Computed values

Sn<sub>2</sub>Ge<sub>3</sub>SiN<sub>8</sub> in Imm2, #44, neutral Sn vacancy (V<sub>Sn</sub>), 28-atom host supercell by r²SCAN → calculated E<sub>gap</sub> (HOMO-LUMO) 0.000 eV
Fr<sub>3</sub>As in P6<sub>3</sub>/mmc, #194 by GGA-PBEsol (remark: doubtful: the average over energy may be far from the value at the Fermi level itself, and can even change the other way) → density of states within about 0.4 eV of the Fermi energy 0.675 states/eV per atom
Y<sub>4</sub>CTe<sub>2</sub> in C2/m, #12, (110)-oriented surface, film thickness 10.9 Å by GGA-PBEsol → calculated band-gap energy 0.00 eV
Zr6ZnSb2 in P-62m, (10-10) surface, 19.8 Å film by GGA-PBEsol → E<sub>surf</sub> 1.77 J m⁻²
SnIr in P-3m1, #164, substitutional Ru on the Ir site (Ru<sub>Ir</sub>), 1 of 18 replaced by HSE → density of states within about 0.4 eV of the Fermi energy 0.313 states/eV per atom
Rb<sub>2</sub>TeO<sub>4</sub> in I4/mmm, #139, neutral F at an interstitial site (F<sub>i</sub>), 35-atom host supercell by HISS → calculated widest gap in the density of states around E<sub>F</sub> 3.232 eV, calculated E<sub>gap</sub> (HOMO-LUMO) 0.242 eV, cell spin magnetic moment 1 Bohr magnetons, maximum spin magnetic moment on a single atom 0.272 Bohr magnetons
MoHfGe in Pnma, #62 by r2SCAN+SOC (remark: doubtful: it includes the strain energy of another functional's geometry) → formation energy from the elements -0.59 eV/atom
Co4AgSe8 in I-4m2, neutral Ag-on-Co antisite, 26-atom cell, from the pure elements by LDA (remark: doubtful: it includes the strain energy of another functional's geometry) → ΔE<sub>f</sub> 1.23 eV
Sn2PtSe6 in R-3, sheet, 1 layer by vdW-DF3-opt2 → E<sub>vac</sub> − E<sub>CBM</sub> 4.92 eV
Ca3Ni8In in R3m by SevenNet-0 (machine-learned potential) → formation energy from the elements -0.21 eV/atom
Al<sub>4</sub>FeSc<sub>2</sub>Ge<sub>2</sub> in I4/mmm, #139, (100)-oriented surface, film thickness 8.0 Å by EV93 (remark: doubtful) → work function φ 3.82 eV
Sn<sub>4</sub>Ag<sub>3</sub> in C2/m, #12, (001)-oriented surface, film thickness 11.1 Å by GGA-PBEsol → density of states within about 0.2 eV of the Fermi energy 0.366 states/eV per atom